Calculated properties

1. C [Fd-3m], Hg on C's site, charge 0, spin 1, about C2v symmetry, nucleus: Hg with 4 C at 1.91 to 1.96 Å, part of the defect, 1.96 Å from the atom with the most spin: r²SCAN on HSE06 geometries (remark: the isotropic part lacks core polarization) isotropic ¹⁹⁹Hg hyperfine coupling a -982 MHz, axial ¹⁹⁹Hg hyperfine coupling b (A∥ = a + 2b) -160 MHz
2. polar o-ZrO2 with 6.25% of the cations replaced by Lu and 1.56% of the O sites left vacant as compensation, (111)-oriented film at +2% biaxial strain, single Zr30Lu2O63 special quasirandom structure: HSE06 on r²SCAN+rVV10 geometries (remark: not checked against measurements) computed band gap (counting any defect levels) 4.94 eV
3. magnesium oxide [Fm-3m, #225], (111) facet, O atom 2.34 Å beneath the outermost atom on one side of a stepped slab, thickness 17.0 Å, in-plane cell 5.93 Å × 5.93 Å, cell angle 60°: r2SCAN (remark: may depend on the slab's thickness) Bader charge -1.65 e, shortest O-Mg distance 2 Å
4. (101)-oriented alpha-cristobalite SiO2 with a silanol number of 4.9 OH/nm2 (all single silanols), reaction Ge-O-H* + Sn(NMe2)4 → Ge-O-Sn(NMe2)3* + HNMe2 (next cycle's ligand exchange; following O-H* + GeCl4 → O-GeCl3* + HCl and then O-GeCl3* + H2O → O-GeCl2(OH)* + HCl and then O-GeCl2(OH)* + H2O → O-GeCl(OH)2* + HCl and then O-GeCl(OH)2* + H2O → O-Ge(OH)3* + HCl; the grafted Ge is bonded to one O of the surface), periodic cell with a 1.63 nm² cross section: HSE06-D3(BJ)//r²SCAN+rVV10 with a ωB97M-V cluster correction (remark: r2SCAN+rVV10 missed its lab check on barriers; a lower path may exist) activation barrier (from the adsorbed state) 0.52 eV, transition-state energy (relative to the separated reactants) -1.06 eV, reverse barrier (from the adsorbed products) 0.88 eV, overall barrier (largest rise from any state to a later one, desorption included) 0.77 eV
5. amorphous indium-gallium oxide (1:2 In:Ga), In atom (neighbours O at 2.06, 2.12, 2.13 and 2.31 Å; nearest metal Ga at 3.11 Å; 2.02 Å from the defect) with the most spin in its sphere at an O vacancy (charge +1; the missing O was bonded to 1 In and 2 Ga; nearest metals Ga at 2.0 Å, In at 2.0 Å, Ga at 2.5 Å, Ga at 3.0 Å and Ga at 3.4 Å): r2SCAN (remark: a learned potential made the glass; this form is never the stable one in HSE06) net s spin on the atom (in its PAW sphere) 0.108 electrons, net p spin on the atom (in its PAW sphere) 0.079 electrons, net d spin on the atom (in its PAW sphere) 0.009 electrons
6. H loss from adsorbed SiH3N(C(CH3)(NCH(CH3)2))(CH(CH3)2) to give SiH2N(C(CH3)(NCH(CH3)2))(CH(CH3)2)* and H* on the Si termination of NiSi2(111): harmonic transition-state theory on r²SCAN+rVV10//rev-vdW-DF2 (remark: the same calculation in rev-vdW-DF2 missed its lab check on barriers; a lower, chelated state may have been missed) log10 of the forward rate constant in s⁻¹ (200 °C) 4.1, log10 of the forward rate constant in s⁻¹ (300 °C) 5.2, log10 of the forward rate constant in s⁻¹ (400 °C) 6.0
7. gas-phase dissociative ionization e⁻ + Hf(NMe2)2(NEtMe) → Hf(NMe2)(NEtMe) + NMe2⁺ (rearranged) + 2 e⁻: ωB97M-V//ωB97X-D3(BJ) (remark: not checked against measurements) thermochemical threshold energy at 0 K 9.50 eV
8. Mo(C6H6)(CO)3 adsorbed on Mo(110) precovered with 9.1 O per nm², 1.75 nm² cell: r²SCAN+rVV10//rev-vdW-DF2 (remark: the same calculation in rev-vdW-DF2 missed its lab check on clean surfaces) adsorption energy (negative if bound) -4.99 eV
9. H-terminated Si0.5Ge0.5(100)-(2×1) with one H per dimer atom, etch step (*Ge)2(*SiH)Ge• + CF3I(g) → (*Ge)2(*SiH)GeI + CF3(g) (the dangling bond taking I from CF3I), periodic slab with a lateral area of 1.22 nm²: RPBE//r²SCAN+rVV10 (remark: not checked against measurements; one random arrangement of the alloy) adsorption energy before reaction (negative if bound) 0.27 eV, reaction energy (from the separated reactants to the separated products) -0.16 eV, reaction energy (from the separated reactants to the adsorbed products, before desorption) -0.14 eV, desorption energy of the gaseous product -0.02 eV
10. hydroxylated monoclinic HfO2(-111), with 2.3 terminal OH and 2.3 bridging OH per nm², reaction O-H* + SiI4 → O-SiI3* + HI (first ligand exchange), 1.31 nm² cell: r²SCAN+rVV10 (remark: the reference surface relaxed to a lower form; the surface rearranged as it relaxed) length of the new Si-O bond in the product 1.58 Å
11. amorphous In-Zn oxide (In:Zn = 5:1), In atom (neighbours O at 2.11, 2.12, 2.13, 2.24, 2.26 and 2.34 Å; nearest metal Zn at 2.94 Å; 2.69 Å from the defect) at interstitial H (charge +1; as a hydroxyl; nearest metals Zn at 2.5 Å, Zn at 2.5 Å, In at 2.7 Å, In at 2.7 Å and In at 2.8 Å): HSE06 ΔSCF on r²SCAN geometries (remark: not checked against measurements; a learned potential made the glass; without the cell's charged background, about 0.2 eV higher per unit of positive charge) core-level In 3d binding-energy shift (relative to its element's mean in the defect-free film) -0.22 eV
12. w-aluminum nitride, nearest-neighbor Y_Al–Va_N pair, charge 0, spin 1/2, about Cs symmetry, nucleus: Al with 3 N at 1.86 to 1.93 Å, 2.98 Å from the atom with the most spin, mean of 2 alike: DD-PBE0 on HSE06 geometries (remark: the sign means little, as η is near 1) quadrupole coupling eQVzz/h of ²⁷Al -5.78 MHz